Computed values

Formula	Space group	System	Functional	Remark	Result
gas-phase reaction In(SH)3 → In(SH)2 + SH	-	-	PBE0-D3(BJ)	not checked against measurements	BDE_298 295.2 kJ/mol; ΔS$_{rxn}$ at 298 K and 1 bar 156 J/(mol K)
H interstitial in amorphous In-Ga-Zn-O (In:Ga:Zn = 3:2:1)	-	-	HISS	a learned potential made the glass; not checked against measurements; leaves out levels buried in the valence band; some of its traps are shallow in r2SCAN, and may ionise in a larger cell	standard deviation over sites of the filled Kohn-Sham defect level (charge -1, as a hydroxyl beside two trapped electrons) 0.46 eV
hydroxylated α-cristobalite SiO$_{2}$(101) (single silanols, 4.9 OH/nm²)	-	Cl atom (in Cl2OV; bonded to V; one of 2 alike) of the adsorbed product of the step O-H* + VOCl3 → O-VOCl2* + HCl, coverage 0.61 per nm²	PBEsol ΔSCF on r2SCAN+rVV10 geometries	its lab check passed, but had no case like this; the product may have lower forms	E$_{B}$(Cl 2p3/2) (adsorbate-free surface E$_{vac}$ = 0, calibrated to one experimental line) 205.52 eV
the gas-phase reaction Li(EtCp) → Li + EtCp	-	-	CCSD(T)//PBE0-D3(BJ)	not checked against measurements	BDE_298 347.2 kJ/mol
bare Mo(110) following chlorine adsorption, 10.7 × 10¹⁴ cm⁻² Cl added	-	removal of one surface atom as MoCl5(g), 0.84 nm² cell	r2SCAN+rVV10	not checked against measurements; an upper bound	E$_{removal}$ (easiest site found, any ligands from the surface) 7.59 eV
dissociative ionization of gas-phase P$_{2}$H$_{4}$ by electron impact to give PH$_{2}$PH⁺ + H + 2e⁻	-	parent molecule: diphosphane	r2SCAN-D4//ωB97X-D3(BJ)	not checked against measurements	thermodynamic energy threshold E$_{thr}$ at 0 K 11.20 eV
amorphous In-Ga-Zn oxide (In:Ga:Zn = 4:1:1)	-	O atom (bonded to 2 In and 1 Ga; 3.73 Å from the defect) at interstitial H (charge +1; as a hydroxyl; nearest metals In at 2.7 Å, In at 2.8 Å, In at 2.9 Å, In at 3.0 Å and In at 3.1 Å)	HSE06 on r2SCAN geometries	such values missed their lab check; a learned potential made the glass; includes a lasting rearrangement of the glass	oxygen-17 quadrupolar coupling C_Q 5.46 MHz
HfO2	Pca21	Mg on Hf's site next to N on O's site, in its lowest form at each charge	DD-r2SCAN	not checked against measurements	relaxation volume ΔV$_{rel}$ of the +2 charge state, Fermi energy at the valence band edge 3.1 Å³; Ω$_{rel}$ for q = +2 with E$_{F}$ at the conduction-band minimum 6.7 Å³
reaction cyclo[C(CHC)CHCHCHCH]* → CHCHCHC(CH)CHC* on Rh(111) precovered with 3.0 I per nm²	-	1.01 nm² cell	r2SCAN+rVV10//rev-vdW-DF2	not checked against measurements; the slab's lower magnetic state isn't used	energy change of the surface reaction, each species adsorbed on its own 0.88 eV
Ge(100) (2×1) reconstructed surface with every dimer atom capped by one H	-	butanethiol adsorbed, 1.28 nm² cell	rev-vdW-DF2//r2SCAN+rVV10	not checked against measurements	molecular E$_{ads}$, negative for exothermic adsorption -0.36 eV
gas-phase reaction CdBr2 → CdBr + Br	-	-	a collision-limit estimate on ωB97M-V//PBE0-D3(BJ)	not checked against measurements	upper bound on log10(k∞/s⁻¹) at 200 °C -19.6; upper bound on log10(k∞/s⁻¹) at 300 °C -13.2; upper bound on log10(k∞/s⁻¹) at 400 °C -8.7
LiRh$_{2}$Ge	Fm-3m	r2SCAN structure	LAK	-	average carrier speed at the Fermi level 9.01 ×10⁵ m/s
4H-silicon carbide	-	defect pair of hydrogen at an interstitial site and aluminum at the silicon position (H$_{\mathrm{i}}$–Al$_{\mathrm{Si}}$), 4H polytype, charge 0, Cs symmetry	r²SCAN	-	bond length r(H–C) in the defect centre 1.098 Å; bond length r(Al–H) in the defect centre 1.707 Å; total magnetic moment (spin contribution) 0 Bohr magnetons
Al+Ta co-substituted ZrO$_{2}$ with the tetragonal P42/nmc structure (cation-site fractions: 6.25% Al, 6.25% Ta)	-	clamped to the polar phase's (001) plane at -2% biaxial strain, in its own lowest orientation, one quasi-random Zr28Al2Ta2O64 cell	r2SCAN+rVV10	the tetragonal cell is distorted, and is tetragonal only on average	mean BEC of Al 3.26 e; mean BEC of Zr 5.41 e; mean BEC of Ta 6.34 e; mean BEC of O -2.67 e
the aqueous cleavage of the Si-O bond of Si(NH2)3-OSiH3 (a cluster model of silicon oxynitride) by HF	-	3 further explicit waters, etchant at 1 mol/L, associative path	ωB97M-V/SMD//B3LYP-D4	this method missed its lab check; probably overstates the barrier, as another protonated group would leave first	Gibbs free energy barrier at 25 °C (largest rise from the reactants or any preceding minimum, including off-path minima) 74.7 kJ/mol; base-10 logarithm of the per-bond Eyring rate in s⁻¹ at 25 °C and an etchant concentration of 1 mol L⁻¹ -0.3; log_10 of the second-order transition-state theory rate constant per bond in M⁻¹ s⁻¹ (25 °C, dilute limit) 7.4
amorphous InGaZnO4	-	O atom (bonded to 2 In and 1 Ga; 3.40 Å from the defect) at an O vacancy holding one H (charge +1; as H on metal; the missing O was bonded to 1 In and 2 Ga; nearest metals Ga at 1.9 Å, Ga at 2.1 Å, In at 2.3 Å, Zn at 2.8 Å and Zn at 3.1 Å)	LAK on r2SCAN geometries	such values missed their lab check; a learned potential made the glass; includes a lasting rearrangement of the glass	oxygen-17 quadrupolar coupling C_Q 3.97 MHz